PBEsol run on YScAl2N4 (Pmmm) (remark: doubtful: the cell and its end members may not have kept one structure) finished: energy of mixing from YSc3N4 and YAl3N4 in the Pmmm structure = 141.0 meV/atom